Calculated properties

compound, method, remark, result
HCO(a) → CO(a) + H(a) on CoAl(110)-Al/Co, optB88-vdW//rev-vdW-DF2, the same calculation in rev-vdW-DF2 missed its lab check; the saddle is mainly another motion than the bond's breaking, activation energy from the adsorbed reactant 0.62 eV
"loss of one H atom from adsorbed CH3OH to the surface, forming CH2OH* and H*, on Al-terminated CuAl2(001) (θ phase)", RPBE//rev-vdW-DF2, -, activation energy from the adsorbed reactant 1.71 eV; apparent activation energy relative to the gas-phase reactant 1.37 eV